Q: What does r2SCAN ΔSCF on r2SCAN+rVV10 geometries give for a surface Ti atom (bonded to 5 O, and to N of the adsorbate; 1.6 Å below the adsorbate-free surface's top heavy atom) beside intact adsorbed trisilylamine on hydroxylated anatase TiO2(001), with 4.7 terminal OH per nm² (coverage 0.78 per nm²) (remark: its lab check passed, but had no case like this; the real surface's full reconstruction is left out; its calibration, in a metal, may not carry over; less sure for a transition metal in a compound)?
A: The binding energy E$_{b}$ of the titanium 2p3/2 level with respect to the vacuum level of the surface without adsorbates (calibrated to one measured line) is 463.40 eV.